{"formula": "Ba2GeSe2S2", "sg": "Ama2", "xc": "PBEsol, with HSE06's band energies", "acoustic phonons' share of the electrons' resistance, to the nearest 5% [%]": 5, "momentum relaxation time of electrons [fs]": 10, "electron mobility from full matrix elements, along the best axis [cm²/(V s)]": 29, "size of the Seebeck coefficient with 10¹⁸ electrons per cm³, by that model [μV/K]": 410, "electrons' density-of-states mass on HSE06's bands [mₑ]": 0.61, "acoustic phonons' share of the holes' resistance, to the nearest 5% [%]": 5}
{"formula": "Cd₃BeS₄", "sg": "I-42m", "xc": "PBEsol, with HSE06's band energies", "acoustic phonons' share of the electrons' resistance, to the nearest 5% [%]": 0.00, "momentum relaxation time of electrons [fs]": 41, "electron mobility from full matrix elements, along the best axis [cm²/(V s)]": 330, "size of the Seebeck coefficient with 10¹⁸ electrons per cm³, by that model [μV/K]": 260, "electrons' density-of-states mass on HSE06's bands [mₑ]": 0.21, "acoustic phonons' share of the holes' resistance, to the nearest 5% [%]": 10}
{"formula": "defect chalcopyrite HgGa₂S₄", "xc": "PBEsol, with HSE06's band energies", "acoustic phonons' share of the electrons' resistance, to the nearest 5% [%]": 5, "momentum relaxation time of electrons [fs]": 33, "electron mobility from full matrix elements, along the best axis [cm²/(V s)]": 270, "size of the Seebeck coefficient with 10¹⁸ electrons per cm³, by that model [μV/K]": 270, "electrons' density-of-states mass on HSE06's bands [mₑ]": 0.22, "electron mobility in the basal plane, where the crystal is tetragonal, trigonal or hexagonal [cm²/(V s)]": 270}
{"formula": "HgAs₂O₆", "sg": "P-31m", "xc": "PBEsol, with HSE06's band energies", "acoustic phonons' share of the electrons' resistance, to the nearest 5% [%]": 0.00, "momentum relaxation time of electrons [fs]": 27, "electron mobility from full matrix elements, along the best axis [cm²/(V s)]": 210, "size of the Seebeck coefficient with 10¹⁸ electrons per cm³, by that model [μV/K]": 280, "electrons' density-of-states mass on HSE06's bands [mₑ]": 0.24, "electron mobility in the basal plane, where the crystal is tetragonal, trigonal or hexagonal [cm²/(V s)]": 210}
{"formula": "TbBiSe₃", "sg": "R3m", "xc": "PBEsol, with HSE06's band energies", "acoustic phonons' share of the electrons' resistance, to the nearest 5% [%]": 10, "momentum relaxation time of electrons [fs]": 20, "electron mobility from full matrix elements, along the best axis [cm²/(V s)]": 130, "size of the Seebeck coefficient with 10¹⁸ electrons per cm³, by that model [μV/K]": 350, "electrons' density-of-states mass on HSE06's bands [mₑ]": 0.38, "electron mobility in the basal plane, where the crystal is tetragonal, trigonal or hexagonal [cm²/(V s)]": 130}
{"formula": "CdI2-type SiS₂", "xc": "PBEsol, with HSE06's band energies", "acoustic phonons' share of the electrons' resistance, to the nearest 5% [%]": 30, "momentum relaxation time of electrons [fs]": 20, "electron mobility from full matrix elements, along the best axis [cm²/(V s)]": 130, "size of the Seebeck coefficient with 10¹⁸ electrons per cm³, by that model [μV/K]": 530, "electrons' density-of-states mass on HSE06's bands [mₑ]": 2.39, "electron mobility in the basal plane [cm²/(V s)]": 130}